Calculated properties

PET-OMAD-S (machine-learned potential) predicts that CHf₂N₃Zr₂ (11-20) in R3m (4.8 Å film) has a specific surface energy of 3.2 J m-2.

PBE predicts that fcc ruthenium (001) (9.4 Å film) (remark: doubtful: it includes the strain energy of another functional's geometry) has a specific surface energy of 3.1 J m-2.